Computed values

TaW3Rh2 (Cmmm) by PET-OMat-S (machine-learned potential) -> E_form -0.1 eV atom⁻¹
K₂Na₂SnO₄ (C2/m) by PET-OMat-S (machine-learned potential) -> V/N 17 Å³/atom
YInSe₂ (R3̄m) by SevenNet-l3i5 (machine-learned potential) -> frequency of the lowest Γ-point optical mode (negative values denote imaginary frequencies) 33.59 cm⁻¹
GeSi₃ (Pmmn) by DFT (PBEsol) -> frequency of the lowest Γ-point optical mode (negative values denote imaginary frequencies) 93.68 cm⁻¹
Zr₂Sn₂PtS₁₀ (P3̄m1) by HSE06+D3(BJ) -> frequency of the lowest Γ-point optical mode (negative values denote imaginary frequencies) 19.47 cm⁻¹
Sc₂InGaN₄ (Amm2), uniaxial strain ε = -3.6% along [100] by DFT (PBEsol) -> strain energy 10.10 meV per atom, uniaxial stress (+ tensile, − compressive) -6.546 GPa
LiAgIn₂Se₂S₂ (C2) by DFT (PBEsol) -> bulk modulus K 44 GPa
SnCdSeTe (Pm), in the unit cell of SnGeSeTe by DFT-LDA -> DOS near E_F (about ±0.2 eV) 0.243 states/eV per atom, average electron speed at the Fermi level 6.036 10⁵ m/s